Simulation summary

ordered GaSe0.75S0.25 (Cm) by r2SCAN+D3(BJ) -> a 16.09 angstrom, unit cell dimension b 3.714 angstrom, lattice constant c 6.424 angstrom, density 4.781 g/cc, average nearest-neighbor distance ⟨dNN⟩ 2.406 angstrom, angle β between the conventional lattice vectors a and c 97.56 deg
NbMoN2 (P-6m2), W substituting for Mo, 1 in 9 by PBEsol -> density of states N(E) averaged over approximately EF ± 0.4 eV 0.412 states/eV per atom
Sr2Cu3O4Br2 (I4/mmm), N incorporated on the O sublattice, 25% N by PBEsol (remark: doubtful) -> density of states N(E) averaged over approximately EF ± 0.4 eV 0.386 states/eV per atom, net spin magnetisation per cell 0.002 μ_B, largest atomic spin magnetic moment 0.000 μ_B
ordered Si0.875Ge0.125 (P-43m), Sb incorporated on the Ge sublattice, 1 in 4 by r2SCAN -> a 5.486 angstrom, average distance from the dopant site to its 4 nearest neighbors 2.572 angstrom, ΔV/V (per-atom volumes) 1.175 %
SnGe2SiO8 (Pm) by BLYP (remark: doubtful: it includes the strain energy of another functional's geometry) -> energy of mixing ΔE_mix (reference states: Ge3SiO8 and Sn3SiO8, both in space group P2/m) 26.66 meV/atom
Re3Se4Cl (P-1) by SevenNet-l3i5+D3(BJ) (machine-learned potential) -> volume 21.6 A^3/atom
(10-10)-oriented ThRhGa surface (P-62m), 12.3 Å film by PBEsol -> WF 3.03 eV
MgZn2O3 (P3m1), (11-20) surface, 9.8 Å film by PBE -> average nearest-neighbor distance ⟨dNN⟩ 1.944 angstrom, distance between the top and bottom atomic planes of the slab 8.181 angstrom, shortest interatomic distance 1.863 angstrom
gray Se, under +3% of biaxial strain in the (0001) plane by PBE0@PBE -> computed width of the largest electronic gap close to EF 2.271 eV, computed occupied-unoccupied gap 2.271 eV [experimental value: unstrained Se (P3121): band gap 1.74 eV]
Ba3Al3Si2Ge (R32) by optB88-vdW (remark: doubtful: it includes the strain energy of another functional's geometry) -> energy of mixing ΔE_mix (reference states: BaAlGe and BaAlSi, both in space group P-6m2) -0.176 meV/atom
ordered GeSe0.5Te0.5 (P21/m) by LDA -> volume 23.9 A^3/atom
BiSi3 (Im-3m) by PBEsol -> volume 20.4 A^3/atom